Compound & Case & Functional & Remark & Result \\
\hline
Pca2_1 Hf0.5Zr0.5O2 (010) slab in vacuum (6 cation layers) & polarization along the c axis, alternating Hf/Zr layers, coverage of 1 HF per 27 Å² on each surface & one-shot HSE06 on r²SCAN+rVV10 orbitals and geometries & not checked against measurements & surface energy γ (mean of both faces, relative to the crystal and free HF at 0 K) 0.48 J/m²; formation energy relative to monoclinic P21/c bulk and gas-phase HF at 0 K 198.1 meV per cation; relative energy of the parent bulk polymorph, referenced to bulk monoclinic P21/c 66.1 meV per cation; binding energy per adsorbed HF relative to the pristine film (negative for favorable binding) -2.247 eV \\
freestanding (011)-oriented monoclinic ZrO2 (P21/c) thin film with a thickness of 8 cation layers & 3 O_ads (peroxide)/38 Å² on each face & LDA on r²SCAN+rVV10 geometries & not checked against measurements & surface energy γ (mean of both faces, relative to the crystal and free O2 at 0 K) 1.71 J/m²; formation energy relative to monoclinic P21/c bulk and gas-phase O2 at 0 K 507.1 meV per cation; energy change on O2 uptake by the bare film to form peroxide, per oxygen atom added (negative if favored) 0.019 eV; magnitude of the vacuum-level offset between the two faces 0.01 eV \\
substrate-free HfO2 film 7 cation layers thick, cut parallel to the (100) plane of the tetragonal P42/nmc crystal & hkl relative to a 3.6 Å × 3.6 Å × 5.2 Å cell, unpassivated & HSE06 on r²SCAN+rVV10 geometries & not checked against measurements & surface energy γ (mean of both faces) 1.44 J/m²; energy with respect to the bulk monoclinic (P21/c) phase 625.9 meV per cation; relative energy of the parent bulk polymorph, referenced to bulk monoclinic P21/c 154.7 meV per cation; magnitude of the vacuum-level offset between the two faces 0.00 eV \\